When ordered Zn$_{0.375}$Cd$_{0.625}$S (No. 6) is calculated with Stillinger-Weber (force field), the volume is 23 Å³/atom.

We ran r2SCAN+rVV10 on Y3Co7Pt2 (R-3m) and found that its calculated band gap is 0.0 eV.

We ran SevenNet-0 (machine-learned potential) on PtNi$_5$ (No. 189) and found that its volume is 12 Å³/atom.

We ran PBEsol on Sc$_3$CoPb$_3$Ge$_2$ (No. 189) (remark: without LO-TO splitting) and found that its top optical phonon is 220 cm-1.